Simulation summary

Calculations on YAg₅ (F4̄3m, #216) with DFT (LDA) yield a near-Fermi-level density of states (DOS, window half-width ≈ 0.4 eV) of 0.495 states/eV per atom.
Calculations on Se substituting for P in InAl4PAs4 (Cm) (1 in 5) with r2SCAN+D4 (remark: doubtful: it includes the strain energy of another functional's geometry) yield a substitution energy E_sub of 0.8 eV.